{"formula": "sulphur trioxide", "sg": "R-3c, rhombohedral", "xc": "PBEsol", "bulk modulus B [GPa]": 184}
{"formula": "La4Zn4SiGe3", "sg": "C2, monoclinic", "xc": "PBEsol", "bulk modulus B [GPa]": 79}
{"formula": "CuPt", "sg": "Pmma", "xc": "EAM (force field)", "bulk modulus B [GPa]": 173}
{"formula": "Al6P2AsSb3", "sg": "P3m1", "xc": "PBEsol", "bulk modulus B [GPa]": 64}
{"formula": "Nb2TiO6", "sg": "C2/c", "xc": "MACE-MPA-0 (machine-learned potential)", "bulk modulus B [GPa]": 156}
{"formula": "Ag7Cu", "sg": "P4/mmm", "xc": "MACE-MPA-0 (machine-learned potential)", "bulk modulus B [GPa]": 86}
{"formula": "In6Te2S", "sg": "C2/m, monoclinic", "xc": "PET-OMat-S (machine-learned potential)", "bulk modulus B [GPa]": 18}
{"formula": "Sb3As5O14", "sg": "P-1, triclinic", "xc": "SevenNet-l3i5+D3(BJ) (machine-learned potential)", "bulk modulus B [GPa]": 31}
{"formula": "LaPtGaO6", "sg": "P312, trigonal", "xc": "MACE-MPA-0 (machine-learned potential)", "bulk modulus B [GPa]": 123}
{"formula": "RuRh3Al4", "sg": "P4/mmm, tetragonal", "xc": "MACE-MPA-0 (machine-learned potential)", "bulk modulus B [GPa]": 209}
{"formula": "Ti2Nb3Co5", "sg": "P4/mmm, tetragonal", "xc": "PBEsol", "bulk modulus B [GPa]": 217}
{"formula": "Ta3Cd2", "sg": "I4/mmm, tetragonal", "xc": "MACE-MPA-0 (machine-learned potential)", "remark": "doubtful: it relaxed to a cell whose proportions differ from the given one's by over 8%", "bulk modulus B [GPa]": 97}